First-principles data

We ran r2SCAN meta-GGA on a slab model of the (101̄0) surface of MnPdGe (≈10 Å thick, Pd → Pt substitution at the outermost Pd sites) and found that its total magnetic moment per atom is 1.3 μ_B/atom. When the (110) surface of Fe2RuPb in Fm-3m (6.5 Å film) is calculated with GGA-PBEsol, the total magnetic moment per atom is 1.6 μ_B/atom. We ran r2SCAN meta-GGA on a slab model of the (001) surface of CoFe (~8 Å thick ({110} of the parent cubic lattice), outermost Fe replaced by Mn) and found that its total magnetic moment per atom is 2.7 μ_B/atom. We ran GGA-PBE on the (110) surface of Fe2Co3Al in P4/mmm (4.0 Å film) and found that its total magnetic moment per atom is 1.6 μ_B/atom.